Computed values

When the reaction N-H* + MoOF4 → N-MoOF3* + HF on β-Si3N4(0001) surface terminated with 6.0 OH nm⁻² and 6.0 NH nm⁻² (supercell area of 1.50 nm²) is calculated with rev-vdW-DF2//r²SCAN+rVV10 (remark: not checked against measurements; the gaseous product is hardly bound there; the slab has a lower form), the reaction energy (from the separated reactants to the adsorbed products) is 1.12 eV.